DFT results

According to BLYP, MnFeAu4Pd3 (space group Cm) (remark: doubtful: it includes the strain energy of another functional's geometry) has a mixing energy relative to Mn2Au4Pd3 and Fe2Au4Pd3 in the C2/m structure of -0.651 meV/atom.